GW (G₀W₀@r2SCAN) gives KSbS$_{3}$ (Pc) (start: r²SCAN) a calculated band gap of 2.2 eV.
HSEsol predicts that NaLiGa$_{2}$Te$_{4}$ (I222) has a calculated band gap of 0.9 eV.
DD-r2SCANH gives NaAlO$_{2}$ (Fd$\bar{3}$m) a calculated band gap of 8.7 eV.
r²SCAN gives Cu$_{2}$AsTe (Pmm2) a calculated band gap of 0.0 eV.
HSE06 gives TaSCl$_{2}$ (C2/m) a calculated band gap of 0.3 eV.
r²SCAN predicts that Li$_{2}$CoGeO$_{4}$ (Pc) has a calculated band gap of 2.0 eV.
HSE06 predicts that KHg2TaF6 (Fm-3m) has a calculated band gap of 4.1 eV.
r2SCANh gives Mg$_{3}$ZnO$_{4}$ (C2/m) a calculated band gap of 5.1 eV.
r2SCAN+D4 gives MoBr3 (Pmmn) a calculated band gap of 2.0 eV.
r²SCAN predicts that CsCuFeF6 (P41) has a calculated band gap of 1.1 eV.
GGA-PBE gives LiBOF$_{2}$ (Cmc2$_{1}$) a calculated band gap of 6.7 eV.
HSE06 predicts that LiBaP$_{3}$O$_{9}$ (R3) has a calculated band gap of 7.3 eV.
HSE06 gives ZrB$_{6}$O$_{9}$Te$_{2}$ (P321) a calculated band gap of 1.0 eV.
DD-RSH-CAM gives NaAlS$_{2}$ (R$\bar{3}$m) a calculated band gap of 4.3 eV.
HSE06 predicts that LuAlO$_{3}$ (C2/c) has a calculated band gap of 5.4 eV.
r2SCAN+rVV10 predicts that Sc$_{2}$CSe (R$\bar{3}$m) has a calculated band gap of 0.0 eV.
HSE06 predicts that CuCdSi$_{3}$As$_{5}$ (P1) has a calculated band gap of 1.3 eV.
r²SCAN predicts that RbLiZrF$_{6}$ (Immm) has a calculated band gap of 7.0 eV.
r²SCAN predicts that Lu3Ni3Bi4 (I-43d) has a calculated band gap of 0.0 eV.
an optimally tuned hybrid gives LiScS$_{2}$ (I4$_{1}$/amd) a calculated band gap of 2.7 eV.
HSE06 predicts that Si4BiAs5 (P-3m1) has a calculated band gap of 0.3 eV.
HSE06 gives AgAuF4 (P4/mbm) a calculated band gap of 2.6 eV.
HSE06 predicts that Tl2AgGaF6 (I4/m) has a calculated band gap of 4.6 eV.
r²SCAN predicts that ZrVCo4Ga2 (P4/mmm) has a calculated band gap of 0.0 eV.